First-principles data

crystal & space group & functional & remark & result \\
\hline
Zn$_2$AuBa & R-3m & PET-OMAD-S (machine-learned potential) & - & arithmetic mean of the Voigt and Reuss shear moduli 14.48 GPa; Hill Young's modulus E$_H$ 39.62 GPa; elastic stiffness c11 101.3 GPa; elastic stiffness c12 57.79 GPa; elastic stiffness c13 22.63 GPa; elastic stiffness c33 65.83 GPa \\
Cd$_2$NaCsAs$_2$ & P-3m1 & PET-OMat-S+D3(BJ) (machine-learned potential) & doubtful: it relaxed to a cell whose proportions differ from the given one's by over 8%; without LO-TO splitting & top zone-centre optical mode 201 cm-1 \\
NaScS$_2$ & R-3m & DFT (LDA) & - & formation energy from the elements -2.0 eV atom⁻¹ \\
In$_3$SbS$_3$ & Cm & hybrid DFT (HSE06) & - & calculated bandgap 0.6 eV \\